First-principles data

1. a Si vacancy near the interface of SiO2 on Si(111), 7.8 Å into the Si from interface 2, at a site bonded to 4 Si: DFT (r2SCAN) (remark: one site in one model; one charge is only metastable; the same calculation in HSE06 missed its lab check) (+2/+1) charge transition level above the Si VBM -0.28 eV